monoclinic ScHf3Pt4 (Pm, No. 6) by DFT (r2SCAN) -> orbital-resolved DOS at EF for Sc 3d (eV⁻¹ per Sc atom) 0.89, orbital-resolved DOS at EF for Hf 5d (eV⁻¹ per Hf atom) 1.00, orbital-resolved DOS at EF for Pt 5d (eV⁻¹ per Pt atom) 0.13
Ti8ZnC4 (C2/m) by DFT (r2SCAN) -> orbital-resolved DOS at EF for Ti 3d (eV⁻¹ per Ti atom) 0.80, orbital-resolved DOS at EF for Zn 3d (eV⁻¹ per Zn atom) 0.012, orbital-resolved DOS at EF for C 2p (eV⁻¹ per C atom) 0.052
monoclinic PtAuZn6 (C2/m, No. 12) by DFT (r2SCAN) -> orbital-resolved DOS at EF for Pt 5d (eV⁻¹ per Pt atom) 0.17, orbital-resolved DOS at EF for Au 5d (eV⁻¹ per Au atom) 0.052, orbital-resolved DOS at EF for Zn 3d (eV⁻¹ per Zn atom) 0.006
orthorhombic Tb2Ru3Ge5 (Ibam, No. 72) by DFT (r2SCAN) -> orbital-resolved DOS at EF for Tb 5d (eV⁻¹ per Tb atom) 0.13, orbital-resolved DOS at EF for Ru 4d (eV⁻¹ per Ru atom) 0.21, orbital-resolved DOS at EF for Ge 4s (eV⁻¹ per Ge atom) 0.010, orbital-resolved DOS at EF for Ge 4p (eV⁻¹ per Ge atom) 0.086
trigonal MgHf3Co8 (P3m1, No. 156) by DFT (r2SCAN) -> orbital-resolved DOS at EF for Hf 5d (eV⁻¹ per Hf atom) 0.65, orbital-resolved DOS at EF for Co 3d (eV⁻¹ per Co atom) 1.12
orthorhombic Y6In5Al (Cmmm, No. 65) by DFT (r2SCAN) -> orbital-resolved DOS at EF for Y 4d (eV⁻¹ per Y atom) 0.62, orbital-resolved DOS at EF for In 5s (eV⁻¹ per In atom) 0.053, orbital-resolved DOS at EF for In 5p (eV⁻¹ per In atom) 0.18, orbital-resolved DOS at EF for Al 3p (eV⁻¹ per Al atom) 0.20
tetragonal Zr2TiAuN (P4/mmm, No. 123) by DFT (r2SCAN) -> orbital-resolved DOS at EF for Zr 4d (eV⁻¹ per Zr atom) 0.59, orbital-resolved DOS at EF for Ti 3d (eV⁻¹ per Ti atom) 0.66, orbital-resolved DOS at EF for Au 5d (eV⁻¹ per Au atom) 0.17, orbital-resolved DOS at EF for N 2p (eV⁻¹ per N atom) 0.036
rhombohedral Sc2InSe (R3m, No. 160) by DFT (r2SCAN) -> orbital-resolved DOS at EF for Sc 3d (eV⁻¹ per Sc atom) 0.87, orbital-resolved DOS at EF for In 5s (eV⁻¹ per In atom) 0.031, orbital-resolved DOS at EF for In 5p (eV⁻¹ per In atom) 0.28, orbital-resolved DOS at EF for Se 4p (eV⁻¹ per Se atom) 0.028